First-principles data

1. SrMg5Ga2 (Immm, no. 71): DFT (r2SCAN) resistivity–mean free path product along the worst axis 18.9 ×10⁻¹⁶ Ω m²